First-principles data

PBE0-D3(BJ)//ωB97X-D3(BJ) predicts that gaseous AlMe2(AsH3)⁻ (singlet, in loosely held pieces, anion of: (arsine)dimethylaluminium) (remark: another form is lower in this method) has a singlet–triplet electronic energy gap (ET − ES) of 0.19 eV.